Calculated properties

When the dissociation of Mo(NH2)(PF3)5* into Mo(NH2)(PF3)4* and PF3* on Mo/N-terminated β-Mo2N(001) is calculated with rev-vdW-DF2, the Mo-P distance in the transition state (breaking bond) is 2.96 Å, the magnitude of the transition state's imaginary frequency (rigid slab) is 122 cm-1, the net Bader charge on the adsorbate in the transition state is -0.99 e and the zero-point correction to the forward barrier is -0.04 eV.